Calculated properties

Ag4Sc4Te7Se (#160) was studied in DFT-PBEsol, where its formation energy equals -0.72 eV/atom.